cubic SnS$_2$ (Fd$\bar{3}$m, #227), sheared by +3.6% between the [001] and [110] axes by DD-r2SCANH => computed band gap E$_g$ 2.28 eV; vs measured: unstrained SnS2 (hexagonal, P-3m1): band gap = 2.3 eV